Calculations on H/1H-MoS<sub>2</sub> (one H atom, free-standing monolayer, one top-side V_S) (where it lands from below) with r2SCAN+rVV10 yield a largest antiparallel atomic moment, magnitude in the PAW sphere of 0.19 Bohr magnetons and a m<sub>max</sub> in the PAW sphere of 0.53 Bohr magnetons.